DFT results

Crystal, Case, Functional, Remark, O IAO charge (ground state) [e]
a-HfO₂/ML-WS₂, O atom (bonded to 4 Hf at 2.09 to 2.69 Å; 2.7 Å from the defect's centre; 3.4 Å into the amorphous HfO2 from the interface) at an O dangling bond (backed by one Hf) (charge -1; 2.0 Å into the amorphous HfO2 from the interface) in a stack, HSE06 on HSE06+D3(BJ) geometries, one small model of the interface, -0.80
Hf0.5Zr0.5O2/SiO2 on Si(001), O atom (bonded to 1 Si at 1.61 Å and 1 Zr at 1.98 Å with an angle of 145°; 4.9 Å from the defect's centre; 0.4 Å into the amorphous SiO2 from the SiO2/Hf0.5Zr0.5O2 interface nearest the channel's lower face) at interstitial H (charge -1; 2.2 Å into the amorphous SiO2 from the SiO2/Hf0.5Zr0.5O2 interface nearest the channel's lower face) in a stack, HSE06, one small model of the interface, -0.87